Calculated properties

DD-r2SCAN run on monoclinic InGaZnO4 [P2/m], Va(In)–N(O) pair, cation-ordered cell, minimum-energy defect configuration for every charge state (remark: the supercell may bias an open shell's anisotropy; not checked against measurements) finished: biaxial strain coefficient of the formation energy, (001) plane, tensile strain positive, charge state q = 0 = 104 meV/%, strain derivative of the defect formation energy under uniaxial tension along [100], charge state 0 = 10 meV/%